First-principles data

amorphous InGaZnO4, O atom (of a hydroxyl; neighbours Ga at 1.86 Å (which has 5 O), In at 2.14 Å (5 O); H at 0.982 Å; 0.98 Å from the defect) at interstitial H (charge -1; as a hydroxyl; nearest metals Ga at 2.3 Å, In at 2.8 Å, In at 2.9 Å, In at 3.2 Å and In at 3.3 Å); HSE06 on r2SCAN geometries (remark: such values missed their lab check; a learned potential made the glass; it may ionize in a larger cell; metals trap two of the electrons, and in HSE06 such forms are almost never as stable as charge +1); quadrupole coupling C_Q of ¹⁷O 6.77 MHz; field-gradient asymmetry η 0.69
hydroxylated α-cristobalite SiO2(101) with 4.9 single silanols per nm², reaction O-Mo(NtBu)2(NMe2)* + H → O-Mo(NtBu)2* + HNMe2 (ligand's removal by a hydrogen atom; following O-H* + Mo(NtBu)2(NMe2)2 → O-Mo(NtBu)2(NMe2)* + HNMe2; the grafted Mo is bonded to one O of the surface), 1.63 nm² simulation cell; HSE06-D3(BJ)//r2SCAN+rVV10 (remark: not checked against measurements; the surface has already gained unpaired spins); adsorption energy before reaction (negative if bound) -0.80 eV